Relaxed structures from a DFT study of the gas-phase oxidative addition RhH(PF3)3 + CH4 → RhH2(CH3)(PF3)3

They can include metastable forms and fragments. Learned potentials proposed many of the starting structures.

A free molecule (9 F, 1 H, 3 P and 1 Rh atoms, singlet), relaxed in ωB97X-D3(BJ):
14
pbc="F F F"
Rh -0.123 0.095 -0.358
F 1.718 1.744 -2.443
P 1.749 0.611 -1.377
F 2.399 -0.518 -2.227
F 3.026 1.066 -0.602
F -0.473 1.413 2.595
P 0.374 0.399 1.761
F 1.793 0.887 2.193
F 0.263 -0.828 2.721
F -3.305 -0.261 -0.811
P -2.061 -0.9 -0.127
F -2.693 -1.17 1.278
F -2.172 -2.342 -0.698
H -0.495 -0.196 -1.905

A free molecule (1 C, 9 F, 5 H, 3 P and 1 Rh atoms, singlet), relaxed in ωB97X-D3(BJ):
19
pbc="F F F"
Rh 0.278 0.069 0.361
C 1.681 0.566 -1.183
H 1.994 1.612 -1.081
H 2.571 -0.068 -1.092
H 1.266 0.43 -2.194
F -1.939 0.625 2.698
P -0.758 -0.3 2.272
F 0.095 -0.192 3.567
F -1.429 -1.68 2.558
F 1.204 -2.641 -1.146
P -0.064 -1.82 -0.775
F -0.923 -2.978 -0.18
F -0.711 -1.752 -2.193
F -1.513 1.201 -2.145
P -1.1 1.491 -0.67
F -0.583 2.945 -0.862
F -2.511 1.822 -0.091
H 1.521 -0.631 1.04
H 0.922 1.3 1.116
